First-principles data

- near-interface O vacancy in HfSiO4/Si(001), 0.4 Å into the amorphous HfSiO4 from interface 1, the upper (001) face of Si against HfSiO4, total charge 0, reaction: the O vacancy + H2 → 2 H on its cations: r2SCAN+rVV10 (remark: one path at one site in one model; not checked against measurements) forward barrier height 0.75 eV, reverse activation energy 0.97 eV, reaction energy ΔE_r (E_FS − E_IS) -0.22 eV
- bare monoclinic HfO2(-111), surface O atom (bonded to 2 Hf, and to Zr of the adsorbate; 0.1 Å above the adsorbate-free surface's top heavy atom) beside intact adsorbed Zr(NMe2)4, coverage 0.76 per nm²: r2SCAN on r2SCAN+rVV10 geometries ground-state Bader charge of O -1.31 e, Bader charge on O in the core-hole state, including the charge of the hole -0.80 e
- bare W(110), band of the W-O stretch of O bonded to C and two W (mixed with the skeletal bend at C bonded to O, Ru and three W; one mode per cell) at the reacting site after the step Ru(dmbd)(CO)3 → Ru(dmbd)(CO)2* + CO* (dmbd = 2,3-dimethylbutadiene), 1.1 nm² cell: PBEsol (remark: not checked against measurements; the product may have lower forms) I_IR per cell (E ⊥ surface) 0.0 km/mol
- α-Al2O3, Re-on-Al substitution, charge +1, spin 3/2, about C3 symmetry, nucleus: Re with 6 O at 1.98 to 2.02 Å, part of the defect and with the most spin: r2SCAN on HSE06 geometries (remark: transition-metal guests' couplings missed their lab check; the orbital term is left out, and may be large) anisotropic ¹⁸⁷Re hyperfine constant b (A∥ = a + 2b) 3.27 MHz
- o-phase Hf0.5Zr0.5O2 MIM stack (TiN(111) electrodes, O excess of 5.6 atoms nm⁻²), added N atom (bonded to 3 Ti at 2.07 to 2.26 Å and 2 Hf at 2.09 to 2.26 Å; 1.5 Å outside the electrode's outer plane that the polarization points towards) at interstitial N (1.5 Å outside the electrode's outer plane that the polarization points towards) in a stack: r2SCAN ΔSCF (remark: atoms' shifts narrowly missed their lab check; one small model of the interface; the oxide has a head-to-head domain wall; includes a wider rearrangement of the stack) Fermi-level-referenced N 1s binding energy (calibrated with one measured line) 397.24 eV, N 1s core-electron binding energy (CEBE) minus its mean inside the electrode without the defect 0.26 eV
- diamond cubic Si, defect pair of B at a substitutional site and Pt at a substitutional site, net magnetization 1 μB (q = 0), 0 μB (q = -1): HSE06 (remark: such values missed their lab check) emission FWHM at 0 K for electron capture in charge state 0 0.11 eV, emission FWHM at 0 K for hole capture in charge state -1 0.11 eV
- Zn4SeS3 in P-43m, C-on-S substitution, ordered alloy, at the chemical-potential limit that minimizes the defect formation energy, μ_C = 0 eV and μ_S = -1.97 eV referenced to the elements: r2SCAN with HSE06 band edges (remark: not checked against measurements) formation energy at the VBM for charge state +3 3.53 eV, formation energy at the VBM for charge state +2 3.72 eV, formation energy at the VBM for charge state +1 4.09 eV, formation energy at the VBM for charge state 0 4.25 eV, formation energy at the VBM for charge state -1 5.20 eV, formation energy at the VBM for charge state -2 7.07 eV
- amorphous 1:4:1 indium-gallium-zinc oxide, O atom (bonded to 1 In and 2 Ga; 3.79 Å from the defect) at an O vacancy holding one H (charge -1; as H on metal; the missing O was bonded to 1 In and 3 Ga; nearest metals Ga at 1.8 Å, Ga at 2.0 Å, In at 2.5 Å, Ga at 2.5 Å and Ga at 3.1 Å): r²SCAN (remark: not checked against measurements; a learned potential made the glass; metals trap two of the electrons, and in HSE06 such forms are almost never as stable as charge +1; without the cell's charged background, about 0.2 eV higher per unit of positive charge; with the core hole its sign may differ) O 1s binding energy shift without final-state effects, relative to the O average in the defect-free film -0.41 eV, initial-state chemical shift of the O 1s XPS binding energy from the same atom's defect-free value 0.21 eV
- O dangling bond (backed by three Hf) near the interface of amorphous HfO2 on monolayer MoS2, 1.8 Å into the amorphous HfO2 from interface 1, total charge 0, reaction: O-H → bare O + H on a nearby anion: r2SCAN+rVV10 + transition-state theory with a kT/h prefactor (remark: one path at one site in one model; not checked against measurements) lg(k_f/s⁻¹), ZPE-corrected, at 125 °C 6.0, lg(k_f/s⁻¹), ZPE-corrected, at 400 °C 9.0, log10(k_reverse [s⁻¹]) at 125 °C, incl. ZPE 0.4, log10(k_reverse [s⁻¹]) at 400 °C, incl. ZPE 5.7
- Tb-substituted m-phase HfO2 (P21/c) with a Tb cation fraction of 18.8% and a compensating O-vacancy fraction of 4.69%, zero pressure, one Hf26Tb6O61 SQS: HSE06 (remark: not checked against measurements; 4f levels left out) theoretical band gap E_g (counting any defect levels) 5.41 eV
- the gas-phase dissociation Cu(acac)(NMe3) → Cu(NMe3) + acac, acac: acetylacetonato: r2SCAN-D4//ωB97X-D3(BJ) (remark: not checked against measurements) bond dissociation energy at 0 K 4.09 eV
- amorphous In-Zn-O with In:Zn = 1:3, O atom (bonded to 1 In and 3 Zn; 2.97 Å from the defect) at interstitial H (charge -1; as H on metal; nearest metals Zn at 1.6 Å, In at 1.9 Å, Zn at 2.4 Å, Zn at 3.1 Å and Zn at 3.4 Å): HSE06 on r2SCAN geometries (remark: such values missed their lab check; a learned potential made the glass; usually not the lowest form at this charge) ¹⁷O quadrupolar coupling constant C_Q -1.49 MHz
- amorphous form of Ga2O3, Ga atom (bonded to 4 O; 3.05 Å from the defect) at an O vacancy holding one H (charge -1; as H on metal; the missing O was bonded to 3 Ga; nearest metals Ga at 1.7 Å, Ga at 1.7 Å, Ga at 2.0 Å, Ga at 3.3 Å and Ga at 3.3 Å): HSE06 on r2SCAN geometries (remark: such values missed their lab check; a learned potential made the glass; metals trap two of the electrons; the sign means little, as η is near 1) ⁷¹Ga quadrupole coupling C_Q (eQV_zz/h) -21.8 MHz
- 4H-SiC, defect pair of a F-on-C substitution and a Ge-on-Si substitution, 4H host, complex of charge +3 spanning the C site (4 Si atoms 1.88–1.90 Å away) and the Si site (4 C atoms 1.89–1.90 Å away): r²SCAN Bader atomic charge at a single Si site (distance to defect centre: 3.8 Å) 2.78 e, Si Bader charge (mean of 2 atoms, 3.9 Å from defect centre) 2.77 e, Bader atomic charge at a single C site (distance to defect centre: 3.9 Å) -2.77 e, C Bader charge (mean of 2 atoms, 4.0 Å from defect centre) -2.76 e
- Ni in Fm-3m, freestanding 0.2 nm thick membrane with (111) surface orientation, made, 1 atom thick, at 300 K, current in the [10-1] direction: RPBE on rescaled PBEsol geometries (remark: not checked against measurements) width-normalised ballistic conductance for a chemical potential shift of -0.2 eV 6.74 G₀/nm, width-normalised ballistic conductance for a chemical potential shift of -0.1 eV 6.93 G₀/nm, width-normalised ballistic conductance for a chemical potential shift of +0.1 eV 6.78 G₀/nm, width-normalised ballistic conductance for a chemical potential shift of +0.2 eV 6.08 G₀/nm
- Pb in Fm-3m, cleavage on the (111) plane, cut between atomic planes 2.88 Å apart: r²SCAN unrelaxed separation energy at an opening displacement of 0.15 Å 0.019 J m-2, unrelaxed separation energy at an opening displacement of 0.3 Å 0.054 J m-2, unrelaxed separation energy at an opening displacement of 0.45 Å 0.104 J m-2, unrelaxed separation energy at an opening displacement of 0.6 Å 0.162 J m-2, unrelaxed separation energy at an opening displacement of 0.65 Å 0.182 J m-2, unrelaxed separation energy at an opening displacement of 0.8 Å 0.242 J m-2